Within r2SCAN meta-GGA, Sc2MgZn3 [P-3m1] is found to have a lightness (L*) of 75, a CIELAB a* (+ red, − green) of -1, a b* of 1 and a metric chroma C*ab of 1.
Within r2SCAN meta-GGA, In₂Pt₃Ca [P6/mmm] is found to have a lightness (L*) of 85, a CIELAB a* (+ red, − green) of -5, a b* of 11 and a metric chroma C*ab of 12.
AuInGa3 [P21/m] was studied in r2SCAN meta-GGA, where its lightness (L*) equals 92, its CIELAB a* (+ red, − green) equals 0.00, its b* equals 0.00 and its metric chroma C*ab equals 0.00.
Within r2SCAN meta-GGA, Ca₈Si₁₁ [Imm2] is found to have a lightness (L*) of 67, a CIELAB a* (+ red, − green) of 2, a b* of -5 and a metric chroma C*ab of 5.
Within r2SCAN meta-GGA, Ir₇Nb [Fm3̄m] is found to have a lightness (L*) of 86, a CIELAB a* (+ red, − green) of -1, a b* of 2 and a metric chroma C*ab of 2.
Within r2SCAN meta-GGA, Ru₂MgSi₂ [I4/mmm] is found to have a lightness (L*) of 79, a CIELAB a* (+ red, − green) of 0.00, a b* of 8 and a metric chroma C*ab of 8.
Within r2SCAN meta-GGA, Zn₂Cu₃La [Cmmm] is found to have a lightness (L*) of 82, a CIELAB a* (+ red, − green) of 6, a b* of 11 and a metric chroma C*ab of 12.
Sn₂Y₆ON [Fm3̄m] was studied in r2SCAN meta-GGA, where its lightness (L*) equals 61, its CIELAB a* (+ red, − green) equals 30, its b* equals -16 and its metric chroma C*ab equals 34.